## SrTi2GeO6 in P4/mmm
DFT (PBEsol) results
elastic stiffness coefficient c33: 347.9 GPa
elastic stiffness coefficient c44: 82.24 GPa

## BSb in P-6m2
rev-vdW-DF2 results
atomic volume: 22.9 A^3/atom